Simulation summary

Ca2Pd2In3 (C2/m), (110) surface, 8.0 Å film; r2SCAN; mean distance to the nearest neighbour 2.758 Å; distance between the film's outermost nuclei 6.627 Å; shortest distance between two atoms 2.632 Å